Ta2NbWO8 (Imm2) was studied in PBE (remark: doubtful: it includes the strain energy of another functional's geometry), where its formation enthalpy equals -2.43 eV atom⁻¹.
Within r²SCAN+rVV10, PtTe (R-3m) (remark: doubtful: two programs disagree under rev-vdW-DF2) is found to have a formation enthalpy of -0.38 eV atom⁻¹.
Within r²SCAN+rVV10, a two-dimensional (2D) nanosheet of BiLiCl2Br2 (Cmmm) (1L) is found to have a formation enthalpy of -1.32 eV atom⁻¹.
Within PBEsol, Ag2Sb2TeSe3 (I4/mmm) is found to have a formation enthalpy of -0.11 eV atom⁻¹.
Bi2Te2Se (P2/m) was studied in RPBE+D3, where its formation enthalpy equals -0.29 eV atom⁻¹. In experiments on Bi2Te2Se (R-3m), the formation enthalpy is -112 kJ/mol.
In2NAs (P3m1) was studied in PET-OMAD-S (machine-learned potential), where its formation enthalpy equals 0.12 eV atom⁻¹.
Within PET-OMat-S (machine-learned potential), NiAl (R-3m) is found to have a formation enthalpy of -0.40 eV atom⁻¹. In the lab, NiAl (Pm-3m) shows a formation enthalpy of -28.1 kcal/mol (298 K).
Sn3In4Au4Sb (Pm) was studied in SCAN (remark: doubtful: it includes the strain energy of another functional's geometry), where its formation enthalpy equals -0.25 eV atom⁻¹.
NbTaN2 (Pmm2) was studied in PET-OMat-S (machine-learned potential), where its formation enthalpy equals -1.17 eV atom⁻¹.
Within MACE-MPA-0 (machine-learned potential), Ag3Pd (P-6m2) is found to have a formation enthalpy of -0.03 eV atom⁻¹.
Within PBE, LiSbSeS (Pm) is found to have a formation enthalpy of -0.63 eV atom⁻¹.
CdMg4O5 (Immm) was studied in PBEsol, where its formation enthalpy equals -2.42 eV atom⁻¹.